Computed values

cubic NbC was studied in GGA-PBEsol, where its stiffness matrix element C44 equals 175.5 GPa, its Voigt-Reuss-Hill Poisson ratio ν_VRH equals 0.226, its aggregate compressional wave velocity VP equals 8.824 km/s, its shear sound speed (polycrystalline) equals 5.248 km/s and its Debye temperature from elastic wave velocities equals 773.6 K. As measured, it has a C44 of 150 GPa (rock salt, single crystal), a Poisson's ratio of 0.22 (298 K) and a Debye temperature of 761 K (NaCl type, calorimetric).